Computed values

Crystal  Case  Method  Remark  Result
InSb (F-43m) with Ge on 1.56% of the Sb sites (2.3×10²⁰ cm⁻³)  periodic array of neutral dopants, at the undoped r2SCAN+rVV10 lattice, no spin-orbit coupling  TASK on r²SCAN geometries  not checked against measurements  band velocity at the Fermi surface normalized to the undoped band's (corrected for the dopant array's band folding) 0.99; Bloch spectral weight of the unfolded band at the Fermi level EF 98 %; site-projected band weight on Ge (Fermi surface) 1.7 %; contribution of the replaced host atom to the band at the Fermi surface before doping 1.3 %
AlAs:Cd (F-43m, N_Cd = 6.8×10²⁰ cm⁻³, 3.12% of Al sites)  periodic array of neutral dopants, at the undoped r2SCAN lattice, no spin-orbit coupling  TASK on r²SCAN geometries  not checked against measurements; the mass is rough, as the band is strongly mixed  band velocity at the Fermi surface normalized to the undoped band's (corrected for the dopant array's band folding) 0.95
F-doped Zn2SnO4 (P4122), 6.25% F_O, 3.1×10²¹ cm⁻³  periodic array of neutral dopants, site beside 3 Zn and 1 Sn, at the undoped r2SCAN lattice, site symmetry 1, no spin-orbit coupling  TASK on r²SCAN geometries  not checked against measurements; another form is close in energy, and other methods may prefer it  band velocity at the Fermi surface normalized to the undoped band's (corrected for the dopant array's band folding) 0.96; Bloch spectral weight of the unfolded band at the Fermi level EF 92 %; site-projected band weight on F (Fermi surface) 3.3 %; contribution of the replaced host atom to the band at the Fermi surface before doping 3.4 %
Si (Fd-3m) with In on 0.781% of the Si sites (3.9×10²⁰ cm⁻³)  periodic array of neutral dopants, at the undoped r2SCAN lattice, no spin-orbit coupling  LAK on r²SCAN geometries  not checked against measurements; the mass is rough, as the band is strongly mixed  band velocity at the Fermi surface normalized to the undoped band's (corrected for the dopant array's band folding) 0.85
diamond (Fd-3m) with Sb on 3.12% of the C sites (5.5×10²¹ cm⁻³)  periodic array of neutral dopants, at the undoped r2SCAN lattice, no spin-orbit coupling  HSE06 on r²SCAN geometries  not checked against measurements  band velocity at the Fermi surface normalized to the undoped band's (corrected for the dopant array's band folding) 0.93; Bloch spectral weight of the unfolded band at the Fermi level EF 82 %; site-projected band weight on Sb (Fermi surface) 22 %; contribution of the replaced host atom to the band at the Fermi surface before doping 3.1 %